TiNbO4 (space group P-4m2), at 6 GPa | GGA-PBEsol | DOS within ~0.2 eV of EF 0.706 states/eV per atom | degree of spin polarisation around EF 83.46 % | largest local magnetic moment (spin contribution) 0.346 Bohr magnetons
BiRuO3 (space group R3c), +1.5% biaxial strain in the (0001) plane | r2SCAN meta-GGA | DOS within ~0.2 eV of EF 0.595 states/eV per atom | E(ε) − E(0) 5.683 meV/atom | mean in-plane stress (negative in compression) 5.197 GPa
Fe4Co3Mn (space group Im-3m, no. 229) | GGA-PBEsol | DOS within ~0.2 eV of EF 0.708 states/eV per atom | degree of spin polarisation around EF 18.97 % | GH 107.2 GPa | Hill Young's modulus EH 276.0 GPa | elastic modulus C11 312.6 GPa | elastic modulus C12 168.9 GPa
Hg2PbSnS4 (space group Cmmm) | r2SCAN meta-GGA | DOS within ~0.2 eV of EF 0.230 states/eV per atom
silver aluminate (AgAlO2) (space group P4/mmm, no. 123) | r2SCAN+D3(BJ) (remark: doubtful) | DOS within ~0.2 eV of EF 0.076 states/eV per atom
RhCuAl2 (space group P2/m, no. 10) | r2SCAN meta-GGA | DOS within ~0.2 eV of EF 0.316 states/eV per atom | Fermi velocity averaged over the Fermi surface 7.362 10⁵ m/s
Cr3Si-type Mo3Al | LDA (VWN) | DOS within ~0.2 eV of EF 0.441 states/eV per atom
NiRhCl6 (space group C2, no. 5) | DFT-LDA | DOS within ~0.2 eV of EF 0.571 states/eV per atom | degree of spin polarisation around EF 97.62 % | largest local magnetic moment (spin contribution) 0.699 Bohr magnetons
AuAgIn (space group R3m) | GGA-PBE | DOS within ~0.2 eV of EF 0.345 states/eV per atom
Ni2In-type Mn2Sn (space group P63/mmc), +1% uniaxial strain along [1-100] | GGA-PBE | DOS within ~0.2 eV of EF 0.626 states/eV per atom | largest local magnetic moment (spin contribution) 3.034 Bohr magnetons | E(ε) − E(0) 0.569 meV/atom | applied uniaxial stress (σ > 0 for tension) 1.170 GPa
LiSnO3 (space group P4mm, no. 99) | DFT-LDA | DOS within ~0.2 eV of EF 0.692 states/eV per atom
KIn2CAs (space group P4mm, no. 99), lattice parameters set to KIn2CP values | TPSS (remark: doubtful) | DOS within ~0.2 eV of EF 0.113 states/eV per atom